First-principles data

Within rev-vdW-DF2, AlF3 adsorbed on Mo(321) is found to have a shortest adsorbate-to-substrate Al–Mo bond distance of 2.76 angstrom, a shortest adsorbate-to-substrate F–Mo bond distance of 2.16 angstrom and a length of the longest Al-F bond within the adsorbed species of 1.81 angstrom.